First-principles data

crystal & space group & functional & result \\
\hline
TiCoSn & F-43m & LAK & spin moment of titanium 0.55 Bohr magnetons; spin moment of cobalt 1.68 Bohr magnetons \\
C14 Laves phase TiCr$_{2}$ & - & r2SCANh & spin moment of titanium 0.20 Bohr magnetons; spin moment of chromium 1.38 Bohr magnetons \\
Ti5Ge3 & P63/mcm & optB88-vdW & spin moment of titanium 0.00 Bohr magnetons \\
hexagonal intermetallic Ti$_{2}$Ga & P6$_{3}$/mmc & hybrid DFT (HSE06) & spin moment of titanium 1.36 Bohr magnetons \\
TiOBr & Pmmn & r2SCAN+rVV10 & spin moment of titanium 0.65 Bohr magnetons \\
trigonal TiBr$_{2}$ (titanium bromide) & P-3m1 & r2SCAN+D4 & spin moment of titanium 1.52 Bohr magnetons \\
B19 TiPd & Pmma & PBE+D3 & spin moment of titanium 0.00 Bohr magnetons \\
cubic Ti$_{4}$Ni$_{2}$O (titanium nickel oxide) & Fd-3m & rev-vdW-DF2 & spin moment of titanium 0.06 Bohr magnetons; spin moment of nickel 0.05 Bohr magnetons \\
rhombohedral TiF3 & R-3c & optB86b-vdW & spin moment of titanium 0.72 Bohr magnetons \\
triclinic Ti$_{4}$O$_{7}$ (titanium oxide) & P-1 & RPBE & spin moment of titanium 0.37 Bohr magnetons \\
TiFe & Pm-3m & vdW-DF3-opt2 & spin moment of titanium 0.00 Bohr magnetons; spin moment of iron 0.00 Bohr magnetons \\
B2 TiNi & Pm-3m & MS2 & spin moment of titanium 0.00 Bohr magnetons; spin moment of nickel 0.59 Bohr magnetons \\
B19 TiPt & - & r2SCAN+rVV10 & spin moment of titanium 0.32 Bohr magnetons \\
Na2Ti2Sb2O & I4/mmm & B3LYP & spin moment of titanium 0.75 Bohr magnetons \\
TiOCl & Pmmn & r2SCAN+U+rVV10 & spin moment of titanium 0.68 Bohr magnetons \\
hexagonal intermetallic TiMn$_{2}$ & P6$_{3}$/mmc & rVV10 & spin moment of titanium 0.00 Bohr magnetons; spin moment of manganese 0.00 Bohr magnetons \\
tetragonal Na$_{2}$Ti$_{2}$As$_{2}$O & I4/mmm & SCAN & spin moment of titanium 0.49 Bohr magnetons \\
half-Heusler TiCoSb & F-43m & DFT (PBE) & spin moment of titanium 0.00 Bohr magnetons; spin moment of cobalt 0.00 Bohr magnetons \\
cubic intermetallic Pd$_{2}$TiIn & Fm-3m & hybrid DFT (HSE06) & spin moment of titanium 0.60 Bohr magnetons \\
CsCl-type TiCo & - & DFT (r2SCAN) & spin moment of titanium 0.28 Bohr magnetons; spin moment of cobalt 1.42 Bohr magnetons \\
Ti5Si3 & P63/mcm & optB88-vdW & spin moment of titanium 0.00 Bohr magnetons \\
beta-Ti$_{3}$Au & Pm-3n & RPBE & spin moment of titanium 0.00 Bohr magnetons \\